r2SCAN+rVV10 run on YCI (C2/m) finished: density of states within about 0.4 eV of the Fermi level = 0.254 states/eV per atom
DFT-PBEsol run on Nb3VO8 (Immm) finished: density of states within about 0.4 eV of the Fermi level = 0.484 states/eV per atom, spin polarisation near the Fermi level = 23.38 %, largest spin moment on one atom = 1.764 μB
vdW-DF-C09 run on SnSi3 (C2) finished: density of states within about 0.4 eV of the Fermi level = 0.181 states/eV per atom
DFT (LDA) run on PdCo6AgIn4 (Pmm2) finished: density of states within about 0.4 eV of the Fermi level = 1.219 states/eV per atom, spin polarisation near the Fermi level = -51.97 %, largest spin moment on one atom = 1.381 μB